First-principles data

In the lab, bulk Ti3Sb (A15, Pm-3n) shows a band gap of 0 eV (a metal, no gap).
Task: estimate the GGA-PBEsol result for the (101) surface plane of Ti3Sb in I4/mcm (film thickness 9.3 Å).
Answer: computed E_g 0.00 eV

Task: estimate the PBEsol+DMFT result for the (110) surface plane of MnRhPtAl in F-43m (film thickness 4.3 Å).
Answer: computed E_g 0.00 eV

Q: What does HSE12 give for the (11-20) surface plane of CoAg in P3m1 (film thickness 6.7 Å)?
A: The computed E_g is 0.00 eV.

Task: estimate the HSE result for Mg4CuZn in I422.
Answer: computed E_g 0.00 eV

Q: What does r2SCAN+D3(BJ) give for the (11-20) surface plane of Cu3Al4 in R-3m (film thickness 5.6 Å)?
A: The computed E_g is 0.00 eV.

Q: What does LDA give for Ga4Al4TeSe3S4 in P3m1?
A: The computed E_g is 1.39 eV.

Task: estimate the HSE result for Cs2Rb2AgAu3S2Se2 in P1 (remark: doubtful: the cells may differ in a second way, such as a distortion that only some of them made, so their differences needn't come from the stated change).
Answer: computed E_g 2.54 eV

Task: estimate the LDA (VWN) result for the (010) surface plane of Nb5Mo in Cmmm (film thickness 13.7 Å).
Answer: computed E_g 0.00 eV

Q: What does HISS give for the (110) surface plane of K2LiGaAs2 in Cmce (film thickness 14.4 Å)?
A: The computed E_g is 1.76 eV.

Q: What does r2SCAN+D3(BJ) give for AlInGa2O6 in P3_1?
A: The computed E_g is 2.99 eV.

Task: estimate the r²SCAN result for CaTeMoO6 in P-421m.
Answer: computed E_g 3.47 eV

Q: What does r²SCAN give for HfSb2 in I4/mcm?
A: The computed E_g is 0.00 eV.

Task: estimate the HSE12 result for Ti6CN2O3 in C2/m.
Answer: computed E_g 0.00 eV

Q: What does HSE12 give for Y3Fe4Ga4 in I-43m?
A: The computed E_g is 0.00 eV.

Q: What does DD-PBE0 give for Cs2Br2ClF3 in P3m1?
A: The computed E_g is 7.06 eV.

Q: What does HISS+SOC give for the (001) surface plane of ordered LaP0.8As0.2 in Immm (film thickness 10.6 Å)?
A: The computed E_g is 0.00 eV.

Task: estimate the WC result for Sc2Hf3N4 in P-3m1.
Answer: computed E_g 0.00 eV

Q: What does HISS+SOC give for a (010) slab of ScAlO3 (≈8-Å-thick layer with the outermost Sc substituted by Ga, indices in the ordered crystal's lattice basis)?
A: The computed E_g is 5.36 eV.

Task: estimate the rMS-RPBEl result for CaPdAl2Ge in Fmm2.
Answer: computed E_g 0.00 eV

Q: What does r2SCAN+SOC give for the (110) surface plane of Pd2Cu in I4/mmm (film thickness 9.6 Å)?
A: The computed E_g is 0.00 eV.

Q: What does SOGGA11 give for TlHgInCl6 in P312 (remark: doubtful: it relaxed to a cell whose proportions differ from the given one's by over 8%)?
A: The computed E_g is 3.14 eV.

Task: estimate the HSE12s result for the (100) surface plane of NbPt6Ni2 in C2/m (film thickness 11.0 Å).
Answer: computed E_g 0.00 eV

Q: What does r²SCAN give for the (100) surface plane of Ag5Sn in Cmmm (film thickness 4.2 Å)?
A: The computed E_g is 0.00 eV.

Task: estimate the GW (G0W0 from HSE06) result for TiSiO4 in P63mc.
Answer: computed E_g 7.74 eV